Computed values

ScZr4N4 (I4/m, tetragonal), In dopant on a Sc site, 1 in 4; PBEsol; mean density of states in a window of roughly ±0.4 eV centred on EF: 0.386 states/eV per atom
lead orthogermanate (Fddd, orthorhombic); r2SCAN; calculated bandgap energy: 2.44 eV
Ir3B2 (Fdd2, orthorhombic), neutral Ir vacancy defect (site 1 of 2), 30-atom cell; TASK; mean density of states in a window of roughly ±0.4 eV centred on EF: 0.464 states/eV per atom
Y3PSb2 (I4/mmm, tetragonal), (110)-oriented surface, 11.9 Å film; MS-B86bl (remark: doubtful: it includes the strain energy of another functional's geometry); surface energy per unit area: 0.49 J m⁻²
BaMgS2 (Pnma, orthorhombic), (100)-oriented surface, 7.1 Å film; HISS+SOC; EA: 3.13 eV
Ba2CN2Br2 (C2/m), (010) surface, 6.9 Å film; r2SCAN+SOC; EA: 1.25 eV
Ti5Se8 (C2/m, monoclinic), neutral Ti vacancy defect (site 2 of 3), 26-atom cell; HSE12s; mean density of states in a window of roughly ±0.4 eV centred on EF: 0.253 states/eV per atom
HfCuGe2 (P4/nmm), (100) surface, 7.5 Å film; r2SCAN; electron work function: 4.46 eV
InAl3P3Sb (R3m), (11-20) surface, 4.1 Å film; HSEsol; E_vac − E_VBM: 6.09 eV
Hf3Pd2CuZn3 (P-62m, hexagonal); TM; mean density of states in a window of roughly ±0.4 eV centred on EF: 0.610 states/eV per atom
LiScAs2O7 (C2, monoclinic); HSE06; calculated widest DOS gap near the Fermi level EF: 5.976 eV; calculated HOMO-LUMO gap: 5.976 eV
ordered In0.6Al0.4P (C2/m, monoclinic), Si dopant on an Al site, 1 in 6; LDA (remark: doubtful: it includes the strain energy of another functional's geometry); substitution energy E_sub: 0.93 eV